Calculated properties

1. Sb$_{2}$TeSe$_{2}$ (space group Pnma, #62): r2SCAN+rVV10 shifted to the HSE06 gap theoretical onset–gap separation (E$_{onset}$ − E$_{gap}$) 0.19 eV, optical absorption edge at 10 μm⁻¹ (direct transitions only) 0.74 eV, direct contribution to the absorption coefficient at 589 nm 48 per μm, limiting efficiency of a 0.5-micrometre-thick solar cell based on the direct absorption spectrum 7.6 %
2. HfNb$_{2}$Sn (space group P4/mmm, #123): r2SCAN meta-GGA maximum ρλ over the transport axes 13.9 ×10⁻¹⁶ Ω m²